DFT results

At the r2SCAN+rVV10 level, a C atom (in C2H6Al; bonded to 3 H and Al; C-Al 1.96 Å) of the adsorbed product of the step O-H* + AlMe3 → O-AlMe2* + CH4 on hydroxylated monoclinic (-111) HfO₂ with surface densities of 2.3 × 10¹⁴ cm⁻² terminal OH, 2.3 × 10¹⁴ cm⁻² bridging OH and 2.3 × 10¹⁴ cm⁻² H₂O (0.76 nm⁻² coverage) (remark: the product may have lower forms) shows a minimum C–H bond length of 1.09 Å, a C-H bond length (max) of 1.10 Å and a perpendicular height above the outermost heavy atom of the adsorbate-free substrate of 2.4 Å.